Computed values

Rb2BaTe2O8 in #166
functional: DFT-r2SCAN
calculated band gap: 3.52 eV

Bi3ScO6 in R-3
functional: DFT-r2SCAN
bulk modulus: 74 GPa

tungsten cobalt iridium boride WCo4IrB2 in #11
functional: DFT-r2SCAN
remark: the magnetic order is undecided
net magnetic moment: 0.00 μB per atom

strontium iridium oxide Sr2IrO5 in #14
functional: DFT-HSE06
volume: 13.7 Å³ per atom

Zn3Fe4S9 in P1
functional: DFT-r2SCAN
density: 3.50 g/cm³
energy above competing phases: 56 meV/atom
cohesive energy: 3.76 eV/atom

MgB4ON4 in P3m1
functional: DFT-r2SCAN
shear modulus: 284 GPa
Young's modulus: 656 GPa

copper selenide Cu2Se3 in #36
functional: HSE06+D3
density: 6.25 g/cm³

lanthanum yttrium oxide LaYO3 in #8
functional: DFT-r2SCAN
bulk modulus: 138 GPa

Ni2InAlO5 in C2/m
functional: DFT-HSE06
calculated least direct gap: 2.81 eV
density: 6.02 g/cm³

CuAuSe in I41/a
functional: r2SCAN+rVV10
density: 8.29 g/cm³
energy above competing phases: 263 meV/atom
cohesive energy: 3.41 eV/atom

Ni6Si2B in #189
functional: DFT-r2SCAN
formation energy: -0.47 eV per atom

hafnium iron phosphide HfFeP in #62, without spin polarization
functional: DFT-r2SCAN
formation energy: -0.92 eV per atom

Ni2Zr(CN2)N2 in C2/m
functional: r2SCAN+rVV10
density: 5.06 g/cm³
energy above competing phases: 353 meV/atom
cohesive energy: 5.58 eV/atom

Cr3CAs in #63
functional: DFT-PBEsol
largest atomic moment: 0.99 μB
magnetisation: 0.00 T
size of the spin polarisation at Fermi level: 0.00 %
lead of parallel spins over the best other order: -54 meV per magnetic atom

barium magnesium oxide Ba2Mg3O5 in #59
functional: r2SCAN+rVV10
formation energy: -2.91 eV per atom

scandium boride ScB in #63
functional: DFT-r2SCAN
formation energy: -0.57 eV per atom